[HSE06 on r2SCAN geometries] low-density non-crystalline InGaZnO₄ (mass density 5.24 g/cm³), O atom (bonded to 3 In and 1 Zn; 3.32 Å from the defect) at an O vacancy holding one H (charge +1; as H on metal; the missing O was bonded to 1 In, 1 Ga and 1 Zn; nearest metals Ga at 1.6 Å, Zn at 2.1 Å, In at 2.5 Å, Zn at 3.0 Å and In at 3.6 Å) (remark: such values missed their lab check; a learned potential made the glass): C_Q (e²qQ/h) of ¹⁷O = 3.66 MHz
[LAK on r2SCAN geometries] amorphous In-Zn oxide (In:Zn = 1:1), O atom (bonded to 2 In and 1 Zn; 2.66 Å from the defect) at interstitial H (charge -1; as a hydroxyl; nearest metals In at 2.6 Å, In at 2.6 Å, Zn at 2.7 Å, In at 2.7 Å and Zn at 2.7 Å) (remark: such values missed their lab check; a learned potential made the glass; the structure isn't a minimum in HSE06; it may ionize in a larger cell; metals trap two of the electrons, and in HSE06 such forms are almost never as stable as charge +1; includes a lasting rearrangement of the glass; the sign means little, as η is near 1): C_Q (e²qQ/h) of ¹⁷O = 4.21 MHz
[LAK on r2SCAN geometries] amorphous In-Ga-Zn-O (In:Ga:Zn = 4:2:3), O atom (bonded to 1 In, 1 Ga and 2 Zn; 3.83 Å from the defect) at interstitial H (charge +1; as a hydroxyl; nearest metals Zn at 2.4 Å, In at 2.5 Å, Zn at 2.5 Å, In at 2.6 Å and In at 2.6 Å) (remark: such values missed their lab check; a learned potential made the glass; the sign means little, as η is near 1): C_Q (e²qQ/h) of ¹⁷O = -2.06 MHz
[DFT-r2SCAN] amorphous In-Ga-Zn-O (In:Ga:Zn = 2:1:1), O atom (bonded to 3 In and 1 Ga; 3.15 Å from the defect) at an O vacancy holding one H (charge +1; as H on metal; the missing O was bonded to 2 Ga and 1 Zn; nearest metals Ga at 1.9 Å, Zn at 1.9 Å, Ga at 2.4 Å, Ga at 2.4 Å and Ga at 3.4 Å) (remark: such values missed their lab check; a learned potential made the glass): C_Q (e²qQ/h) of ¹⁷O = -2.16 MHz, asymmetry parameter η of the electric field gradient tensor = 0.80
[HSE06 on r2SCAN geometries] amorphous In-Ga-Zn-O (In:Ga:Zn = 1:1:2), O atom (neighbours Zn at 1.94 Å (which has 4 O), Ga at 1.98 Å (4 O), In at 2.24 Å (5 O), In at 2.32 Å (6 O); 2.32 Å from the defect) at an O vacancy (charge +2; the missing O was bonded to 2 Ga and 1 Zn; nearest metals Ga at 2.1 Å, Zn at 2.4 Å, Zn at 3.1 Å, Ga at 3.2 Å and Zn at 3.5 Å) (remark: such values missed their lab check; a learned potential made the glass; the sign means little, as η is near 1): C_Q (e²qQ/h) of ¹⁷O = 2.72 MHz, asymmetry parameter η of the electric field gradient tensor = 0.89
[HSE06 on r2SCAN geometries] amorphous In-Ga-Zn oxide (In:Ga:Zn = 5:1:6), O atom (bonded to 1 In and 3 Zn; 3.24 Å from the defect) at an O vacancy holding one H (charge +1; as H on metal; the missing O was bonded to 1 In, 1 Ga and 2 Zn; nearest metals Ga at 1.8 Å, Zn at 2.0 Å, In at 2.1 Å, Zn at 2.7 Å and Zn at 3.0 Å) (remark: such values missed their lab check; a learned potential made the glass): C_Q (e²qQ/h) of ¹⁷O = 2.79 MHz
[LAK on r2SCAN geometries] amorphous In-Ga-Zn oxide (In:Ga:Zn = 10:1:1), O atom (bonded to 3 In and 1 Zn; 3.09 Å from the defect) at interstitial H (charge -1; as a hydroxyl; nearest metals In at 2.6 Å, Ga at 2.7 Å, In at 2.7 Å, In at 2.7 Å and In at 2.8 Å) (remark: such values missed their lab check; a learned potential made the glass; it may ionize in a larger cell; metals trap two of the electrons, and in HSE06 such forms are almost never as stable as charge +1): C_Q (e²qQ/h) of ¹⁷O = 4.37 MHz
[HSE06 on r2SCAN geometries] amorphous ternary oxide containing indium and zinc in a mole ratio of 1 to 5, O atom (of a hydroxyl; neighbours Zn at 2.04 Å (which has 5 O), In at 2.14 Å (5 O), Zn at 2.14 Å (4 O); H at 1.017 Å; 1.02 Å from the defect) at interstitial H (charge -1; as a hydroxyl; nearest metals Zn at 2.3 Å, Zn at 2.3 Å, In at 2.5 Å, Zn at 2.6 Å and Zn at 2.6 Å) (remark: such values missed their lab check; a learned potential made the glass; it may ionize in a larger cell; metals trap two of the electrons, and in HSE06 such forms are almost never as stable as charge +1; includes a lasting rearrangement of the glass; the sign means little, as η is near 1): C_Q (e²qQ/h) of ¹⁷O = -3.13 MHz, asymmetry parameter η of the electric field gradient tensor = 0.94
[LAK on r2SCAN geometries] amorphous In-Ga-Zn-O (In:Ga:Zn = 3:1:2), O atom (bonded to 2 In, 1 Ga and 1 Zn; 2.58 Å from the defect) at an O vacancy (charge 0; the missing O was bonded to 2 In, 1 Ga and 1 Zn; nearest metals In at 1.5 Å, In at 1.7 Å, Ga at 2.3 Å, Zn at 2.9 Å and Ga at 3.4 Å) (remark: such values missed their lab check; a learned potential made the glass; includes a lasting rearrangement of the glass): C_Q (e²qQ/h) of ¹⁷O = -2.28 MHz
[HSE06 on r2SCAN geometries] amorphous In-Ga-Zn-O (In:Ga:Zn = 2:2:1), O atom (bonded to 1 In, 1 Ga and 2 Zn; 3.72 Å from the defect) at interstitial H (charge +1; as a hydroxyl; nearest metals Ga at 2.4 Å, Zn at 2.5 Å, Ga at 2.5 Å, Ga at 2.8 Å and In at 2.9 Å) (remark: such values missed their lab check; a learned potential made the glass; includes a lasting rearrangement of the glass; the sign means little, as η is near 1): C_Q (e²qQ/h) of ¹⁷O = -1.55 MHz
[LAK on r2SCAN geometries] amorphous In-Ga-Zn-O (In:Ga:Zn = 3:1:1), O atom (bonded to 4 In; 2.85 Å from the defect) at interstitial H (charge +1; as a hydroxyl; nearest metals Zn at 2.4 Å, Zn at 2.4 Å, In at 2.6 Å, Zn at 2.8 Å and Zn at 2.9 Å) (remark: such values missed their lab check; a learned potential made the glass): C_Q (e²qQ/h) of ¹⁷O = 2.46 MHz
[HSE06 on r2SCAN geometries] amorphous ternary oxide containing indium and gallium in a mole ratio of 3 to 1, O atom (bonded to 2 In and 1 Ga; 2.44 Å from the defect) at an O vacancy holding two H (charge 0; as two H on metals; the missing O was bonded to 1 In and 2 Ga; nearest metals Ga at 1.8 Å, In at 2.2 Å, Ga at 2.5 Å, Ga at 2.9 Å and Ga at 3.5 Å) (remark: such values missed their lab check; a learned potential made the glass): C_Q (e²qQ/h) of ¹⁷O = 4.73 MHz